First-principles data

Crystal	Symmetry	Case	Theory	Result
V5CAs3	P63/mcm	Mn substituting for V (8-fold site), 1 in 20	PET-OMat-S (machine-learned potential)	substitution energy 0.4 eV
RhAlCl<sub>6</sub> (rhodium aluminum chloride)	-	platinum-on-rhodium substitution in a sheet, 1 in 4	GAM	net spin moment of the cell 1 μB; largest spin moment on one atom 0.529 μB
BaPtSn<sub>3</sub> intermetallic	I4mm	gallium-on-tin substitution (8-fold site), 1 in 15	optB88-vdW	density of states within about 0.4 eV of the Fermi level 0.361 states/eV per atom
wolframite-type gallium orthotantalate	P2/c	silver-on-gallium substitution, 1 in 4	HSE	substitution energy 6.6 eV